First-principles data

Formula & Functional & Remark & Result \\
\hline
film of LiZnN(110) (F-43m) on SrN6(011) (Fddd) & r²SCAN+rVV10 & - & separation work 0.54 J/m²; shortest interatomic distance across the interface 2.02 Å; dipole potential step across the interface -0.19 eV \\
film of MgPd(100) (Pm-3m) on Bi12SiO20(100) (I23) & r²SCAN+rVV10 & this method failed a lab check: work of separation & separation work 1.63 J/m² \\
film of La2O3(110) (Ia-3) on Bi2Al4O9(100) (Pbam) & r²SCAN+rVV10 & - & separation work 1.06 J/m²; shortest interatomic distance across the interface 2.17 Å; dipole potential step across the interface -0.57 eV \\
film of Al(111) (Fm-3m) on V2O5(001) (P21/m) & r²SCAN+rVV10 & this method failed a lab check: work of separation & separation work 2.61 J/m² \\
film of ZnTe(110) (F-43m) on HfS2(0001) (P-3m1) & r²SCAN+rVV10 & - & separation work 0.18 J/m²; shortest interatomic distance across the interface 3.50 Å; dipole potential step across the interface -0.11 eV \\
Pd(001) on HfO2(101) (tetragonal zirconia structure) & r²SCAN+rVV10 & this method failed a lab check: a work of adhesion's change between two substrates & ideal work of separation (W_sep) 1.37 J/m²; metal–substrate work of adhesion W_a (not exceeding 2σ_metal) 1.37 J/m²; contact angle 110 ° \\
film of ZnSnF6(01-12) (R-3) on Ho2O3(100) (Ia-3) & r²SCAN+rVV10 & - & separation work 1.51 J/m²; shortest interatomic distance across the interface 1.89 Å; dipole potential step across the interface 0.93 eV \\
film of Mo5Si3(110) (I4/mcm) on HfSe2(0001) (P-3m1) & r²SCAN+rVV10 & this method failed a lab check: work of separation & separation work 0.90 J/m² \\